Calculated properties

r2SCAN+rVV10 predicts that the (11-20) facet of hexagonal GaAl2Si2As3 (space group #186) has an ionization energy of 5.24 eV. r2SCAN gives the (100) surface of PbZrO3 (space group P21/c) an ionization energy of 5.18 eV. r2SCAN gives the (11-20) facet of rhombohedral K3Zn7InSn6Sb10 (space group #161) an ionization energy of 3.93 eV. r2SCAN predicts that the (001) facet of tetragonal cesium iron arsenide CsFe2As2 (space group #139) has an ionization energy of 1.04 eV. r2SCAN gives the (100) facet of monoclinic tin oxide Sn23O44 (space group #10) an ionization energy of 5.50 eV. r2SCAN gives the (001) facet of tetragonal barium iron arsenide BaFe2As2 (space group #139) an ionization energy of 1.17 eV. r2SCAN+rVV10 predicts that the (0001) facet of rhombohedral thallium silver bismuth selenide TlAgBi2Se4 (space group #166) has an ionization energy of 4.21 eV. r2SCAN predicts that the (010) facet of monoclinic strontium aluminum oxide Sr3Al2O6 (space group #14) has an ionization energy of 3.82 eV. r2SCAN predicts that the (010) surface of Cu2HgSiTe4 (space group Pmn21) has an ionization energy of 4.77 eV. r2SCAN+rVV10 predicts that the (010) surface of RbKAuSb (space group Pmmn) has an ionization energy of 1.94 eV. r2SCAN+rVV10 predicts that the (001) facet of monoclinic CaAg2(O2)Br2 (space group #12) has an ionization energy of 5.47 eV. r2SCAN predicts that the (0001) surface of CsSc2SbO6 (space group R-3) has an ionization energy of 4.37 eV.